MACE-MPA-0 (machine-learned potential) predicts that the (010) surface of TiAl5 (C2/m) (12.8 Å film) has a surface energy γ of 1.00 J/m^2.

DFT (PBEsol) gives the (110) surface of VRh8 (I4/mmm) (11.3 Å film) a surface energy γ of 2.68 J/m^2.

DFT (r2SCAN) predicts that the (11-20) facet of Ga2In2STe3 (R3m, no. 160) (6.2 Å thick film) has a surface energy γ of 0.22 J/m^2.

r²SCAN+rVV10 predicts that the (110) facet of AlRhRuTi (F-43m, no. 216) (4.3 Å thick film) (remark: doubtful: it includes the strain energy of another functional's geometry) has a surface energy γ of 2.75 J/m^2.

DFT (PBEsol) gives the (11-20) facet of AlCaCu2 (R3m, no. 160) (10.4 Å thick film) a surface energy γ of 1.22 J/m^2.

GAM predicts that the (110) facet of NbRu2Ti (P4/mmm, no. 123) (6.5 Å thick film) (remark: doubtful: it includes the strain energy of another functional's geometry) has a surface energy γ of 2.69 J/m^2.

WC gives the (101) facet of CoLaSb2 (P4/nmm, no. 129) (11.9 Å thick film) (remark: doubtful: it includes the strain energy of another functional's geometry) a surface energy γ of 0.95 J/m^2.

PET-OMat-S (machine-learned potential) gives the (010) facet of PbSn2Te3 (Immm, no. 71) (12.7 Å thick film) a surface energy γ of 0.10 J/m^2.

Experiment gives SiO2 (amorphous) a mean surface energy of 0.26 J/m² (296 K, total surface energy (enthalpy), heat of solution). hybrid DFT (HSE06) predicts that the (001) surface of stishovite (SiO2) (P42/mnm) (9.4 Å film) has a surface energy γ of 2.86 J/m^2.

PET-OMat-S (machine-learned potential) predicts that the (10-10) surface of Mg3ZnAl3Ge2 (P-62m) (17.5 Å film) has a surface energy γ of 0.72 J/m^2.

PET-OMat-S (machine-learned potential) gives the (001) facet of HfO8TiW2 (Immm, no. 71) (10.3 Å thick film) a surface energy γ of 0.97 J/m^2.

AM05 gives the (0001) surface of YF3 (P-3c1) (6.9 Å film) (remark: doubtful: it includes the strain energy of another functional's geometry) a surface energy γ of 0.52 J/m^2.

r²SCAN+D3(BJ) predicts that the (100) surface of Pd5Zn2Si (Pbam) (10.7 Å film) (remark: doubtful: it includes the strain energy of another functional's geometry) has a surface energy γ of 1.89 J/m^2.

DFT (r2SCAN) predicts that the (11-20) facet of Ge2LaNi2Zr (P-3m1, no. 164) (4.2 Å thick film) has a surface energy γ of 1.58 J/m^2.

SOGGA predicts that the (100) facet of Mo8NbW2 (C2/m, no. 12) (16.8 Å thick film) (remark: doubtful: it includes the strain energy of another functional's geometry) has a surface energy γ of 3.98 J/m^2.

BEEF-vdW predicts that the (110) facet of ordered Zr0.8Ti0.2In (P4/mmm, no. 123) (6.5 Å thick film) (remark: doubtful: it includes the strain energy of another functional's geometry) has a surface energy γ of 1.26 J/m^2.